Computed values

We ran PET-MAD, harmonic, on a structure that the potential relaxed and DFT didn't on NaAg2As2 [I4/mmm] (element: Na) and found that its single-axis rms vibrational amplitude of sodium at 298 K with a machine learning interatomic potential is 0.186 Å.